DFT results

crystal	system	theory	remark	result
reaction MoBr4* + Si* → MoBr3* + SiBr* on Mo/Si-terminated tetragonal MoSi2(110)	-	rev-vdW-DF2	this method missed its lab check	E_a relative to separately adsorbed reactants 1.08 eV
reaction of adsorbed CH₃OH with adsorbed Br to give adsorbed CH₃O and adsorbed HBr on Mo(110) pre-covered with 5.3 Br atoms per nm²	1.12 nm² cell	RPBE//rev-vdW-DF2	the layer rearranges into a higher form than its reference, and a lower one may exist	E_a relative to separately adsorbed reactants 1.55 eV; activation energy of the reverse reaction from the separately adsorbed products 0.60 eV
N₂H₄ + F → NH₂NH + HF reaction with all species adsorbed on Ru(0001)	-	RPBE//rev-vdW-DF2	a lower minimum lies just before the saddle	E_a relative to separately adsorbed reactants 0.19 eV
CHCHCHCCHCHC + O → CCHCHCCHCHC + OH reaction with all species adsorbed on Rh(211)	-	r2SCAN+rVV10//rev-vdW-DF2	the same calculation in rev-vdW-DF2 missed its lab check; the slab's lower magnetic state isn't used	E_a relative to separately adsorbed reactants 1.47 eV
elementary step Ta(CH₃)₃Cl₂* + AlCl₃* → Ta(CH₃)₃Cl* + AlCl₄* on Al-terminated Al₃Ta(110)	-	RPBE//rev-vdW-DF2	an adsorbed state has a lower form, perhaps behind a barrier; the barrier may be too low, as DFT didn't follow the whole path	E_a relative to separately adsorbed reactants 1.10 eV
the reaction HCl* + O* → OH* + Cl* on Co(0001)	-	r2SCAN+rVV10//rev-vdW-DF2	the same calculation in rev-vdW-DF2 missed its lab check; the path may rise further; only an estimate, as no saddle converged	E_a relative to separately adsorbed reactants 0.06 eV
the reaction Ir(Cp)* + O* → Ir* + cyclo[CH(O)CHCHCHCH]* on Ir(111)	-	r2SCAN+rVV10//rev-vdW-DF2	the same calculation in rev-vdW-DF2 missed its lab check; the saddle is only one stage's, and another may be higher; a much lower path may exist; DFT didn't follow the whole path	E_a relative to separately adsorbed reactants 2.56 eV
reaction of adsorbed AlH(CH₃)₂F with adsorbed TiF₃ to give adsorbed Al(CH₃)₂F and adsorbed TiHF₃ on Al-terminated γ-TiAl(110)	-	rev-vdW-DF2	this method missed its lab check; a lower minimum lies just before the saddle; the top lies below the separated reactants or products	E_a relative to separately adsorbed reactants -0.30 eV
CH₂NC(CH₃)NC + O → CHNC(CH₃)NC + OH reaction with all species adsorbed on Ni(111)	-	r2SCAN+rVV10//rev-vdW-DF2	the same calculation in rev-vdW-DF2 missed its lab check	E_a relative to separately adsorbed reactants 1.00 eV
the reaction IrCl(CO)3* + SiH3* → Ir(CO)3* + SiH3Cl* on Si-terminated IrSi(011) (axes b < a < c)	-	RPBE//rev-vdW-DF2	only an estimate, as no saddle converged; further bonds break past the saddle	E_a relative to separately adsorbed reactants 1.04 eV
the reaction Sc(Me-amd)2* + H* → Sc(Me-amd)* + HMe-amd* on Al/Sc-terminated Al3Sc(111)	HMe-amd: N,N'-dimethylacetamidine, Me-amd: N,N'-dimethylacetamidinate	r2SCAN+rVV10//rev-vdW-DF2	the same calculation in rev-vdW-DF2 missed its lab check	E_a relative to separately adsorbed reactants 2.25 eV
the reaction Al(CH3CH(CH2)CH3)3Cl* + TiCl3* → Al(CH3CH(CH2)CH3)2Cl* + Ti(CH3CH(CH2)CH3)Cl3* on Al-terminated Al3Ti(110)	-	optB88-vdW//rev-vdW-DF2	the same calculation in rev-vdW-DF2 missed its lab check; only an estimate, as no saddle converged	E_a relative to separately adsorbed reactants 0.65 eV
the reaction Ti(N(CH3)2)2(NH2)(Cp)* + H* → Ti(N(CH3)2)(NH2)(Cp)* + HN(CH3)2* on N/Ti-terminated TiN(100)	-	RPBE//rev-vdW-DF2	-	E_a relative to separately adsorbed reactants 0.96 eV
reaction Ru(OH)* + H* → Ru* + H2O* on Ru/Si-terminated CsCl-type RuSi(110)	-	RPBE//rev-vdW-DF2	the saddle is only one stage's, and another may be higher; DFT didn't follow the whole path	E_a relative to separately adsorbed reactants 1.10 eV
the reaction MoI* + H* → Mo* + HI* on Mo/N-terminated β-Mo2N(001)	-	rev-vdW-DF2	this method missed its lab check; only an estimate, as no saddle converged	E_a relative to separately adsorbed reactants 2.30 eV
WCl₅ + Al → WCl₄ + AlCl reaction with all species adsorbed on W(110)	-	optB88-vdW//rev-vdW-DF2	the same calculation in rev-vdW-DF2 missed its lab check; only an estimate, as no saddle converged	E_a relative to separately adsorbed reactants 0.03 eV